At the PBEsol (partly with r2SCAN force constants) + T-matrix and Boltzmann transport level, a Ga dopant on a C site (Ga_C) in 4H-silicon carbide (4H phase, h site of the C sublattice, +1 charge state, spin moment 2 μB, excluding scattering by free carriers, isotropic average) (remark: the same calculation in r2SCAN missed its lab check on dopants that give free carriers; the defect's scattering is probably a little low; leaves out scattering by the defect's spin or reorientation; from a small supercell, whose images affect the defect strongly; sensitive to a small gap between the defect's levels) shows a concentration of defects at which the phonon thermal conductivity at 300 K falls by 10% of 9e+17 cm^-3 and a concentration of defects at which the phonon thermal conductivity at 300 K falls by 50% of 2.3e+19 cm^-3.